With a mean-field microkinetic model on optB88-vdW//rev-vdW-DF2 (worse than guessing on published processes), we obtain for thermal ALD of NiAl on Al-terminated NiAl(100) from Ni(tmeda)Cl2, then AlI3, then H2 (doses: 10 Pa for 2 s then 100 Pa for 10 s then 100 Pa for 10 s, with 5 s purges, tmeda: tetramethylethylenediamine) (remark: this model missed its lab check; growth from the precursor alone may be false; the precursor already loosens a ligand as it lands; the model has no sink for the precursor's carbon, so any that stays limits growth; self-limited growth, off the film's composition, with solid C favoured) a net Al growth per cycle (400 °C) of 0.00 atoms/nm² and a net Ni growth per cycle (400 °C) of 1.4 atoms/nm².